Simulation summary

| Crystal | Symmetry | Functional | Remark | Result |
|---|---|---|---|---|
| Ag2BiCuF8 | P-1 | r2SCAN | - | volume 14 Å³/atom |
| Pt4Cu3Sn | I4/mmm | r2SCAN | - | states at Fermi level with spin-orbit coupling 0.36 per eV per atom |
| cubic TiNiCuGa | F-43m, no. 216 | r2SCAN | - | interband ε2 (0.5 eV) 7.6; interband ε2 (0.75 eV) 38; interband ε2 (1 eV) 43; interband ε2 (1.25 eV) 32; interband ε2 (1.5 eV) 22; interband ε2 (2 eV) 13 |
| orthorhombic Rh<sub>3</sub>Pt<sub>3</sub>B<sub>2</sub> | Cmcm, no. 63 | r2SCAN | - | mean Bader charge (Rh) 0.05 e; mean Bader charge (Pt) -0.27 e; mean Bader charge (B) 0.33 e |
| BiReO4 | Cmcm | r2SCAN | - | colour CIELAB (L*) 67; colour CIELAB (a*) 3; colour CIELAB (b*) 25; colour CIELAB (C*) 25 |
| cubic BaLaIn<sub>4</sub> | F-43m, no. 216 | r2SCAN | - | wavelength (dip in reflectance) 610 nm; reflectance (dip in reflectance) 52 % |
| rhombohedral Ga<sub>3</sub>VO<sub>7</sub> | R3m, no. 160 | r2SCAN shifted to the HSE06 gap | - | onset of direct absorption at 1 per μm 5.02 eV; computed onset above band gap 0.03 eV; onset of direct absorption at 10 per μm 5.10 eV; direct absorption at 589 nm 0.00 per μm; efficiency of an ideal solar cell 0.5 μm thick by direct absorption 0.0 % |
| monoclinic ScZr<sub>2</sub> | C2/m, no. 12 | r2SCAN | - | nearest neighbours (Sc–Zr) 3.14 Å; nearest neighbours (Zr–Zr) 3.16 Å |
| tetragonal CaYPd<sub>5</sub>As<sub>2</sub> | P4/mmm, no. 123 | r2SCAN | - | computed band gap 0.0 eV |
| orthorhombic ScRuPtAl | Pmmm, no. 47 | r2SCAN | - | permittivity at 633 nm (ε1) -0.60; permittivity at 633 nm (ε2) 27 |
| tetragonal Zr<sub>10</sub>IrSb<sub>5</sub> | I422, no. 97 | r2SCAN | - | states at the Fermi level 0.70 per eV per atom |
| orthorhombic Sc<sub>5</sub>Au<sub>6</sub>Al | Immm, no. 71 | r2SCAN | - | width of hyperbolic range 0.00 eV; mean interband ε2 from 800 to 2500 nm 41 |
| DyFeO3 | Pnma | r2SCAN+U shifted to the HSE06 gap | 4f levels left out | onset of direct absorption at 1 per μm 3.73 eV; computed onset above band gap 0.09 eV; onset of direct absorption at 10 per μm 3.95 eV; direct absorption at 589 nm 0.00 per μm; efficiency of an ideal solar cell 0.5 μm thick by direct absorption 0.5 % |
| triclinic C<sub>16</sub>H<sub>30</sub>Cl<sub>4</sub>N<sub>4</sub>O<sub>2</sub>U | P-1, no. 2 | r2SCAN+rVV10 | - | electrons per atom (filled shells, U 5f) 2.7; band centre from the valence band top (filled shells, U 5f) -1.61 eV; electrons per atom (filled shells, C 2p) 3.0; band centre from the valence band top (filled shells, C 2p) -4.25 eV; electrons per atom (filled shells, O 2p) 4.4; band centre from the valence band top (filled shells, O 2p) -2.53 eV |
| Ba2ZnGa | P21/m | r2SCAN | - | energy of formation -0.3 eV/atom |
| Li4FeP6O18 | P1 | r2SCAN+U | - | computed least direct gap 3.62 eV |
| monoclinic Fe<sub>2</sub>V<sub>4</sub>O<sub>13</sub> | P2<sub>1</sub>/c, no. 14 | r2SCAN+U | - | energy of formation -2.2 eV/atom |
| K2Cu2PaSe4 | C2/m | r2SCAN+rVV10 | - | net moment 0.0 μB/atom |
| PrNi4Cd | F-43m | r2SCAN | 4f moments left out | log moment slope with log volume 2.05; hydrostatic bulk modulus 133 GPa |
| La2CuIn8 | P4/mmm | r2SCAN | - | plasma frequency 4.53 eV; rms Fermi velocity 6.97 ×10⁵ m/s; resistivity times mean free path 18.0 ×10⁻¹⁶ Ω m²; lowest plasma frequency 3.68 eV; highest plasma frequency 4.91 eV; resistivity times mean free path along best axis 15.9 ×10⁻¹⁶ Ω m² |
| tetragonal ZrTaNb | I4mm, no. 107 | r2SCAN | - | unscreened plasma energy of free electrons 5.44 eV; least unscreened plasma energy over polarisations 4.38 eV; lowest plasmon 12.86 eV; plasmonic quality −ε1/ε2 at 633 nm 0.43; sunlight absorbed by an opaque piece 34 %; daylight through a 10 nm film 27 % |
| orthorhombic Ba<sub>2</sub>InGe | Amm2, no. 38 | r2SCAN | - | electrons per atom (filled shells, Ba 5p) 6.0; band centre from the Fermi level (filled shells, Ba 5p) -14.09 eV; electrons per atom (filled shells, In 5s) 1.5; band centre from the Fermi level (filled shells, In 5s) -5.12 eV; electrons per atom (filled shells, In 5p) 2.7; band centre from the Fermi level (filled shells, In 5p) -1.68 eV |
| monoclinic C<sub>15</sub>H<sub>11</sub>ClO<sub>2</sub> | P2<sub>1</sub>, no. 4 | r2SCAN+rVV10 | - | electron mass (along a) 2.3 m_e; electron mass (along b) 4.2 m_e |
| orthorhombic K<sub>8</sub>Sb<sub>2</sub>Se | Immm, no. 71 | r2SCAN+rVV10 | - | mean Bader charge (K) 0.72 e; mean Bader charge (Sb) -2.08 e; mean Bader charge (Se) -1.59 e |
| monoclinic BaAu<sub>2</sub>GeTe<sub>2</sub>S<sub>2</sub> | C2, no. 5 | r2SCAN+rVV10 | - | mean Bader basin volume (Ba) 29.6 Å³; mean Bader basin volume (Au) 28.0 Å³; mean Bader basin volume (Ge) 16.1 Å³; mean Bader basin volume (Te) 36.8 Å³; mean Bader basin volume (S) 28.8 Å³ |
| monoclinic AgPbCl<sub>3</sub> | Cm, no. 8 | HSE06 | - | computed least direct gap 4.01 eV; computed band gap with spin-orbit coupling 3.08 eV; computed least direct gap with spin-orbit coupling 3.19 eV |
| monoclinic La<sub>2</sub>MnScS<sub>6</sub> | P2<sub>1</sub>/c, no. 14 | r2SCAN | - | elastic constant (C44) 47.9 GPa; elastic constant (C55) 33.5 GPa; elastic constant (C66) 33.9 GPa; elastic constant (C15) 4.6 GPa; elastic constant (C25) 0.5 GPa; elastic constant (C35) -0.6 GPa |
| triclinic C<sub>12</sub>H<sub>30</sub>N<sub>8</sub>O<sub>6</sub>Pt | P-1, no. 2 | r2SCAN+rVV10 | - | electron mass (at 19° from [111]) 1.1 m_e; electron mass (at 14° from [11−1]) 2.6 m_e; electron mass (at 13° from [1−10]) 12 m_e |
| Ta2VTe6 | C2/m | r2SCAN+rVV10 | - | mean Bader basin volume (Ta) 15.6 Å³; mean Bader basin volume (V) 12.0 Å³; mean Bader basin volume (Te) 34.8 Å³ |
| Y3Ru4Ga4 | I-43m | r2SCAN | - | mean Bader charge (Y) 1.67 e; mean Bader charge (Ru) -0.94 e; mean Bader charge (Ga) -0.32 e |
| orthorhombic Li<sub>2</sub>PdH<sub>5</sub> | Cmcm, no. 63 | r2SCAN | - | states at the Fermi level 0.040 per eV per atom |
| tetragonal Li<sub>6</sub>CrO<sub>5</sub>Br | I-4m2, no. 119 | HSE06 | - | computed band gap 2.3 eV |